DFT results

When a neutral Ac vacancy in Ac2O3 [P-3m1] (30-atom cell, Ac-rich) is calculated with r²SCAN, the formation enthalpy is 13.0 eV.
When a neutral Al-on-As antisite (site 4 of 4) in GaAl3As4 [P3m1] (32-atom cell, from the pure elements) is calculated with GGA-PBEsol (remark: doubtful), the formation enthalpy is 3.3 eV.
We ran r²SCAN on a neutral As vacancy in Ga4PAs2Sb [Amm2] (32-atom cell, from the pure elements) and found that its formation enthalpy is 2.8 eV.
We ran LDA on a neutral Oᵢ center in NiRu₃Sc₂ [R3̄m] (24-atom simulation cell, with respect to the elemental phases) (remark: doubtful: it includes the strain energy of another functional's geometry) and found that its formation enthalpy is -2.7 eV.